r²SCAN gives Au2Sc8C3N3 (space group P-3m1, #164) a real permittivity ε′ at 633 nm of -2.0 and an ε2 at 633 nm of 15.